DFT results

V₂PtBaO₈ in P3̄ | r²SCAN | pressure derivative of the band gap: 10.7 meV/GPa | computed hydrostatic deformation potential of the gap (dE_g/dlnV): -0.44 eV | computed volume deformation potential of the minimum direct band gap: -0.28 eV | incompressibility K: 41.1 GPa
Au₄Pd₃Ta in C2/m | r²SCAN | computed band gap E_g: 0.00 eV
Zn₂NiZr in Pmmn | r²SCAN | L* value: 77 | redness (a*): -2 | CIELAB yellow-blue coordinate b*: 6 | colour coordinate C* (CIELAB): 6
GaAg₂SrF₈ in P2/m | r²SCAN + spin-orbit coupling | Ag orbital moment for magnetization along the b axis: 0.040 μ_B | Ag orbital moment for magnetization along [0.07 0 1]: 0.054 μ_B
ilesite (MnSO₄·4H₂O) | r²SCAN+U+rVV10 | average net Bader charge per Mn atom: 1.63 e | average net Bader charge per H atom: 0.64 e | average net Bader charge per S atom: 4.07 e | average net Bader charge per O atom: -1.35 e
IrRhLa₄Se₂ in P2/m | r²SCAN+rVV10 | rhodium electric field gradient (V_zz): -3.62 ×10²¹ V/m² | quadrupole asymmetry parameter for rhodium: 0.03
Sc₆AsN₂S₃ in C2/m | r²SCAN | N(E_F): 0.27 per eV per atom
CuRuZr₂ in P4/mmm | r²SCAN | L* value: 78 | redness (a*): 1 | CIELAB yellow-blue coordinate b*: 6 | colour coordinate C* (CIELAB): 6
KCaSbS4 in P21/m | r²SCAN+rVV10 | computed minimum direct band gap: 2.36 eV | computed E_g^SOC: 2.34 eV
MnNiTe₃ in R3̄ | r²SCAN | fractional change in magnetic moment per fractional change in volume: 0.94 | incompressibility K: 50.3 GPa
VP₂Se₆ in R3 | r²SCAN+rVV10 | average net Bader charge per V atom: 1.43 e | average net Bader charge per P atom: 0.39 e | average net Bader charge per Se atom: -0.37 e
GdCeH₂Br₄ in P6̄m2 | r²SCAN+rVV10 | energy separation between the spin-up and spin-down valence band maxima: 1.82 eV | CBM offset between the two spin channels: 0.81 eV
Sr-122 in I4/mmm | r²SCAN | average net Bader charge per Sr atom: 1.45 e | average net Bader charge per Fe atom: 0.50 e | average net Bader charge per As atom: -1.22 e
PaSrK₂S₄ in P2/m | r²SCAN+rVV10 | b-axis hole mass m_h,b: 7.6 mₑ
AuAg₂Ca₄ in R3̄m | r²SCAN | resistivity–mean free path product along the worst axis: 20.6 ×10⁻¹⁶ Ω m²
C₁₈H₁₃N₃ in P1̄ | r²SCAN+rVV10 | shortest C–H bond length: 1.08 Å | shortest C–N bond length: 1.28 Å | nearest-neighbour spacing d(C–C): 1.38 Å